Calculated properties

Ba5Pd2Zn5 [C2/m, no. 12] by r²SCAN => interband imaginary permittivity ε″ at 0.5 eV 56, interband imaginary permittivity ε″ at 0.75 eV 43, interband imaginary permittivity ε″ at 1 eV 31, interband imaginary permittivity ε″ at 1.25 eV 23, interband imaginary permittivity ε″ at 1.5 eV 19, interband imaginary permittivity ε″ at 2 eV 9.2
TlPSe2S [Immm, no. 71] by HSE06 => calculated VBM–CBM gap 1.86 eV